SnBi2Te (P4/nmm, #129); r2SCAN+rVV10; volume per atom: 33.2 Å³/atom
Sc2CuAl (Fm-3m, #225); r²SCAN; volume per atom: 18.5 Å³/atom
Nb14MoRh (P4/mmm, #123); r²SCAN; volume per atom: 17.5 Å³/atom
Y2Rh4InGe3 (P-4m2, #115); r²SCAN; volume per atom: 18.2 Å³/atom
MoNi5Rh6 (Cmmm, #65); r²SCAN; volume per atom: 12.7 Å³/atom
LuCr4Cm3O12 (Pm, #6); r2SCAN+U; volume per atom: 11.3 Å³/atom
Zr3Ga (Pm-3m, #221); r²SCAN; volume per atom: 20.5 Å³/atom
V5Cr4Mn (P4/mmm, #123); r²SCAN; volume per atom: 12.7 Å³/atom
BaTiV2O8 (P-3m1, #164); r²SCAN; volume per atom: 15.6 Å³/atom
Mn2TiTe4 (C2/m, #12); r²SCAN; volume per atom: 26.1 Å³/atom
LaMg2Pd4Zn (R-3m, #166); r²SCAN; volume per atom: 18.3 Å³/atom
CsRb2AgF6 (P21/c); r²SCAN; volume per atom: 20.8 Å³/atom
Ac3V2N6 (I4/mmm, #139); r²SCAN; volume per atom: 15.0 Å³/atom
CsKSiTeSe2 (P-1); r2SCAN+rVV10; volume per atom: 35.6 Å³/atom
Zr6CuP2 (P-62m, #189); r²SCAN; volume per atom: 18.9 Å³/atom
Cs3LaBi2Te6 (C2/m); r2SCAN+rVV10; volume per atom: 41.3 Å³/atom
KNa2IrN2 (Pnnm, #58); r²SCAN; volume per atom: 19.5 Å³/atom
RbLaCuO3 (C2/m); r²SCAN; volume per atom: 16.3 Å³/atom
SrCaRhCu (Amm2); r²SCAN; volume per atom: 24.8 Å³/atom
CuCrIrO6 (Cc); r2SCAN+U; volume per atom: 10.5 Å³/atom
AcGaNpO6 (P312, #149); r2SCAN+U; volume per atom: 15.0 Å³/atom
FeNi14Si (P4/mmm, #123); r²SCAN; volume per atom: 10.6 Å³/atom
Sr2MnTiO6 (P4/mmm, #123); r2SCAN+U; volume per atom: 11.4 Å³/atom
Y3Rh2Ga4 (C2/m, #12); r²SCAN; volume per atom: 19.9 Å³/atom